rev-vdW-DF2 gives an In$_{2}$SSe bilayer of GaSe-type layers in AbbA BccB stacking, the lower layer Se-In-In-S and the upper S-In-In-Se from the bottom (stacking listed bottom to top, anions in uppercase) (remark: not checked against measurements; sensitive to the choice of valence shells) an interlayer spacing between the facing atomic planes of 2.887 Å.